DFT results

Task: estimate the r²SCAN+SOC result for RhLa2Se in R-3m.
Answer: volume 28 Å³/atom

Task: estimate the rVV10 result for AsFCl2 in Cm (1.5 GPa).
Answer: volume 23 Å³/atom